Calculated properties

Task: estimate the rev-vdW-DF2 result for adsorbed NH3 on clean NiAl(110) (molecular adsorbate, areal density 1.08 nm⁻²).
Answer: shortest adsorbate–surface N–Al distance 2.09 Å

Task: estimate the r2SCAN+rVV10 result for aniline adsorbed on amorphous Al2O3 with 7.2 F per nm² (molecular adsorbate, areal density 0.90 nm⁻²) (remark: one small patch, and a learned potential made the glass; the surface is metastable, as it has a lower form; a bond of the surface opens).
Answer: shortest adsorbate–surface N–Al distance 2.03 Å, largest C-N bond length change, adsorbed minus free molecule 0.064 Å and largest N-H bond length change, adsorbed minus free molecule 0.016 Å

Task: estimate the r2SCAN+rVV10 result for HNMe2 adsorbed on bare AlN(10-10) (molecular adsorbate, areal density 1.08 nm⁻²).
Answer: shortest adsorbate–surface N–Al distance 1.99 Å, r_min(H···N), hydrogen bond N–H···N with adsorbate as H donor 1.91 Å, largest N-H bond length change, adsorbed minus free molecule 0.035 Å, largest C-N bond length change, adsorbed minus free molecule 0.022 Å and largest C-H bond length change, adsorbed minus free molecule -0.010 Å

Task: estimate the rev-vdW-DF2 result for Me-amd adsorbed on Al-terminated RuAl(100) (Me-amd: N,N'-dimethylacetamidinate).
Answer: shortest N-Al distance (adsorbate N, surface Al) 1.97 Å, d_max(C-N) within the adsorbate 1.46 Å and internal C-C bond length of the adsorbate 1.51 Å

Task: estimate the rev-vdW-DF2 result for CH3CH(CH3)NCCHN adsorbed on the Al/Co termination of CoAl(110).
Answer: shortest N-Al distance (adsorbate N, surface Al) 1.90 Å, shortest N-Co distance (adsorbate N, surface Co) 2.04 Å, shortest C-Co distance (adsorbate C, surface Co) 1.89 Å, shortest C-Al distance (adsorbate C, surface Al) 2.44 Å, maximum C-C bond length within the adsorbate 1.53 Å and d_max(C-N) within the adsorbate 1.49 Å

Q: What does rev-vdW-DF2 give for HN(CH3)2 adsorbed on the Al/Rh termination of RhAl(110)?
A: The shortest N-Al distance (adsorbate N, surface Al) is 2.12 Å and the length of the C–N bond in the adsorbed state is 1.48 Å.

Task: estimate the rev-vdW-DF2 result for aniline adsorbed on bare Al(111) (coverage 0.91 per nm², intact).
Answer: shortest adsorbate–surface N–Al distance 2.22 Å

Task: estimate the rev-vdW-DF2 result for NH3 adsorbed on Al-terminated γ-TiAl(110).
Answer: shortest N-Al distance (adsorbate N, surface Al) 2.09 Å and length of the N–H bond in the adsorbed state 1.03 Å